Computed values

Q: What does DFT-LDA give for the neutral I vacancy (5-fold site) in monoclinic cesium tetraiodocadmate [P21/m] (28-atom cell) (remark: doubtful: the moment doesn't fit the electron count, so bands are partly filled on this k-mesh)?
A: The net spin moment of the cell is 0.750 μB and the largest spin moment on one atom is 0.380 μB.

Q: What does HSE06 hybrid DFT give for Ag2NiCo3Sb8 [Cm] (remark: doubtful: the reference from which the result counts may be unsound)?
A: The energy of mixing from Co2AgSb4 and Ni2AgSb4 in the R-3m structure is 23.73 meV/atom.

Q: What does DFT (PBEsol) give for a neutral Cu vacancy (site 2 of 3) in La4Cu3Bi8 [P-4m2] (30-atom cell)?
A: The density of states within about 0.4 eV of the Fermi level is 0.452 states/eV per atom.

Q: What does r2SCAN meta-GGA give for a (110) thin film of AlAu2 (about 8 Å thick, with In for the outermost Al)?
A: The work function is 4.20 eV.